O abstraction from adsorbed cyclo[CH(O)CHCHCHCH] by the Ni(111) surface to form Cp(ads) and O(ads) was studied in optB88-vdW//rev-vdW-DF2 (remark: not checked against measurements), where its energy of reaction with all species adsorbed separately equals -1.05 eV.
the surface reaction N(CH3)2* → CH3NCH2* + H* on the Al-terminated γ-TiAl(110) surface was studied in rev-vdW-DF2 (remark: not checked against measurements), where its energy of reaction with all species adsorbed separately equals 0.08 eV.
The reaction SiCl2(g) → SiCl2* (addition to dangling bonds; one Si atom bonds to the bare site) at a bare Si atom on otherwise H-covered (0001) surface of 4H-SiC (a neighbouring Si bears H, 0.98 nm² cell) was studied in HSE06-D3(BJ)//r2SCAN+rVV10 (remark: not checked against measurements), where its reaction energy from separated reactants to product equals -1.93 eV.
Within r2SCAN+rVV10, the reaction MoCl5 → MoCl5* (between the inhibitors) at a full inhibitor layer of ethanol (bound by EtOH → C2H5O* + ½ H2; 6.7 per nm²), less one molecule per cell, on pristine W(110) (1.48 nm² cell) (remark: not checked against measurements; the inhibitors move aside, over an unknown barrier; the reference layer relaxed to a lower form) is found to have a ΔE, separated reactants → adsorbed products of -4.43 eV.
Within rev-vdW-DF2, the adsorbed-state conversion of Ti(NH2)Br4 into Ti(HBr)(NH)Br3 on (100)-oriented TiN with nitrogen/titanium surface termination (remark: this method puts whole depositions too far uphill) is found to have an energy of reaction with all species adsorbed separately of 1.22 eV.
the reaction Al(CH3)2Cl* + TiI4* → Al(CH3)2ClI* + TiI3* on Al-terminated Al3Ti(110) was studied in RPBE//rev-vdW-DF2 (remark: this method puts whole depositions too far uphill; an adsorbate has partly split), where its energy of reaction with all species adsorbed separately equals -0.39 eV.
Within rev-vdW-DF2//r2SCAN+rVV10, the etch step (*Si)2(*SiCl)Si• + FNO(g) → (*Si)2(*SiCl)SiF + NO(g) (the dangling bond taking F from FNO) on (2×1) Si(100) with one chlorine atom chemisorbed on each atom of the surface dimers (1.18 nm² cell) (remark: not checked against measurements) is found to have a reaction energy from separated reactants to separated products of -2.53 eV, an adsorbed product complex energy with respect to the isolated reactants of -2.64 eV and an E_des of the gaseous product of 0.11 eV.
the reaction H2* + Cl* → HCl* + H* on Co/Si-terminated CoSi(100) was studied in RPBE//rev-vdW-DF2 (remark: not checked against measurements), where its energy of reaction with all species adsorbed separately equals 1.10 eV.
the reaction NbH3(Cp)* → NbH2(Cp)* + H* on Si-terminated NbSi2(10-12) was studied in r2SCAN+rVV10//rev-vdW-DF2 (remark: this method puts whole depositions too far uphill; the surface itself rearranges), where its energy of reaction with all species adsorbed separately equals -0.65 eV.
Within r2SCAN+rVV10//rev-vdW-DF2, the surface reaction MoO(OH)Br2(a) → MoO2Br2(a) + H(a) on the Si termination of hexagonal MoSi2(10-11) (remark: this method puts whole depositions too far uphill) is found to have an energy of reaction with all species adsorbed separately of -0.76 eV.
Within r2SCAN+rVV10//rev-vdW-DF2, MoO2(NH)Cl2* dissociation to MoO2Cl2* + NH* on β-Mo2N(001) (Mo/N termination) (remark: this method puts whole depositions too far uphill) is found to have an energy of reaction with all species adsorbed separately of -1.46 eV.
splitting of chemisorbed SiCl2I2 into adsorbed SiClI2 and a chlorine adatom on Si-terminated WSi2(112) with the tetragonal structure was studied in RPBE//rev-vdW-DF2 (remark: not checked against measurements; an adsorbate has partly split), where its energy of reaction with all species adsorbed separately equals -0.80 eV.
The reaction [C4H9O3P]H* + MoCl5 → [C4H9O3P]MoCl4* + HCl at a full inhibitor layer of butylphosphonic acid (bound by BuPO3H2 → PC4H10O3* + H*; 3.8 per nm²) on bare C54-TiSi2(001) (1.57 nm² cell) was studied in rev-vdW-DF2//r2SCAN+rVV10 (remark: not checked against measurements; the separated products may be too high; the slab has a lower form), where its reaction energy from the separated reactants to the separated products equals 0.28 eV.
Within HSE06-D3(BJ)//r2SCAN+rVV10, the reaction [C4H10O3P]* + Ru(PhEt)(Et-chd) → [C4H10O3P]Ru(PhEt)* + Et-chd (Ru(PhEt)(Et-chd) = (1-ethyl-1,4-cyclohexadiene)(ethylbenzene)ruthenium) at a full inhibitor layer of butylphosphonic acid (bound by BuPO3H2 + OH* → PC4H10O3* + H2O; 0.7 per nm²) on amorphous SiO2 with a methylated surface, used as a model of SiOCH, having 2.8 Si-CH3 and 1.4 OH per square nanometer (1.45 nm² cell) (remark: not checked against measurements; one patch of a glass that a learned potential made; the slab may have a lower form) is found to have a reaction energy from the separated reactants to the separated products of 2.45 eV.
Within rev-vdW-DF2, the surface reaction CH3CH(CH3)NC(CH3)NC(CH2)CH2* + O* ⟶ CH3CH(CH2)NC(CH3)NC(CH2)CH2* + OH* on the Cu(111) slab (remark: not checked against measurements) is found to have an energy of reaction with all species adsorbed separately of 0.18 eV.
the reaction O2* → 2 O* on Ru(0001) precovered with 1.9 (Cp) per nm² (1.59 nm² cell) was studied in optB88-vdW//rev-vdW-DF2 (remark: not checked against measurements; an adsorbed state may be short-lived), where its energy of reaction with all species adsorbed separately equals -3.59 eV.
the reaction Al(N(CH3)2)(iPr-amd)* → Al(N(CH3)2)* + iPr-amd* on Al-terminated θ-CuAl2(001) (iPr-amd: N,N'-diisopropylacetamidinate) was studied in rev-vdW-DF2 (remark: this method puts whole depositions too far uphill), where its energy of reaction with all species adsorbed separately equals 0.15 eV.
the elementary step SiF2CH3* → SiFCH3* + F* on the Si-terminated (011) surface of IrSi (axes b < a < c) was studied in r2SCAN+rVV10//rev-vdW-DF2 (remark: not checked against measurements), where its energy of reaction with all species adsorbed separately equals -0.61 eV.
Within rev-vdW-DF2, the adsorbed-state conversion of Hf(NH2)I into Hf(HI)(NH) on (100)-oriented HfN with hafnium/nitrogen surface termination (remark: this method puts whole depositions too far uphill; the program warned about an electronic state) is found to have an energy of reaction with all species adsorbed separately of 2.40 eV.
Within rev-vdW-DF2//r2SCAN+rVV10, the reaction O-H* + O-ZrCl3* → (O)2ZrCl2* + HCl (later ligand exchange; following O-H* + ZrCl4 → O-ZrCl3* + HCl; the grafted Zr is bonded to one O and one OH of the surface) on amorphous InGaZnO4 with 6.9 OH per nm² (1.16 nm² cell) (remark: not checked against measurements; one patch of a glass that a learned potential made) is found to have an energy change of reaction, final state = separated products of 1.34 eV.
Within RPBE//rev-vdW-DF2, CH3NCH2(ads) → CH2NCH2(ads) + H(ads) on the Ir(111) surface (remark: not checked against measurements) is found to have an energy of reaction with all species adsorbed separately of 0.31 eV.
Within r2SCAN+rVV10//rev-vdW-DF2, cleavage of the Al–CH3CH(CH2)CH3 bond in adsorbed Al(CH3CH(CH2)CH3)I2, yielding AlI2* + CH3CH(CH2)CH3*, on Al/Sc-terminated Al3Sc(111) (remark: this method puts whole depositions too far uphill) is found to have an energy of reaction with all species adsorbed separately of 0.50 eV.
the reaction MoH2Cp2* + H* → MoHCp2* + H2* on Mo(111) was studied in optB88-vdW//rev-vdW-DF2 (remark: this method puts whole depositions too far uphill), where its energy of reaction with all species adsorbed separately equals -0.66 eV.
Within RPBE//rev-vdW-DF2, the reaction Rh(CH2CHCH2)(CO)2* + H* → Rh(CO)2* + CH3CHCH2* on Rh(111) (remark: this method puts whole depositions too far uphill) is found to have an energy of reaction with all species adsorbed separately of 0.41 eV.